First-principles data

DFT (PBEsol) gives Al3PAs2 (Cmc21, No. 36) (-1.5% uniaxial strain along [010]) a calculated electronic band gap of 1.51 eV. DFT (PBE) predicts that BTaSi2 (R3m, No. 160) (at 8 GPa) has a calculated electronic band gap of 0.00 eV. DFT-LDA predicts that GeSi4 (R3m, No. 160) (+1% uniaxial strain along [0001]) has a calculated electronic band gap of 0.48 eV. Experiment gives Si0.8Ge0.2 (alloy, amorphous) an optical gap of 1.62 eV (film, hydrogenated (a-Si1-xGex:H), glow discharge). rSCAN gives SrCaTi2O6 (Imm2, No. 44) a calculated electronic band gap of 2.61 eV.